| formula | symmetry | system | functional | ferroelectric–paraelectric transition temperature (feram) [K] | P(350 K) from feram [μC/cm2] |
|---|---|---|---|---|---|
| rhombohedral CsGeCl3 | R3m, No. 160 | kelvin: 350 | dynamics in feram | 634 | 31.0 |